First-principles data

Task: estimate the GAM result for TlHBr (Immm).
Answer: electron effective mass m* 0.48 m₀

Q: What does PBEsol give for BeCdO2 (I-42d) (at p = 12 GPa)?
A: The average volume per atom is 9.6 Å^3/atom.

Q: What does HSE03 give for B2 CoAl (Pm-3m) (+2% biaxial strain in the (111) plane)?
A: The density of electronic states g(E) within roughly 0.2 eV on either side of the Fermi level is 0.237 states/eV per atom, the average band velocity magnitude at EF is 3.301 10⁵ m/s, the E(ε) − E(0) is 12.69 meV per atom and the mean in-plane normal stress in the tension-positive convention is 8.806 GPa.

Q: What does PBEsol give for CsNO3 (Pmmn) (-1% (100) biaxial strain)?
A: The wavenumber of the lowest-lying optical phonon at the Brillouin zone centre (negative if imaginary) is 21.45 cm^-1, the mean electronic dielectric constant ε∞ is 2.552 and the isotropically averaged refractive index n(λ → ∞) is 1.597.
As measured, unstrained CsNO3 (hexagonal, P31) has a refractive index of 1.55.